First-principles data

Crystal & Space group & Case & Theory & r_min(H–Zn), charge state q = +1 [angstrom] & H displacement from the ideal lattice site, charge state +1 [angstrom] & r_min(H–Zn), charge state q = -1 [angstrom] & H displacement from the ideal lattice site, charge state -1 [angstrom] \\
\hline
MgZn3Se4 & P-43m & H on Se's site, an ordered alloy & DD-RSH-CAM & 1.77 & 0.80 & 1.65 & 1.31 \\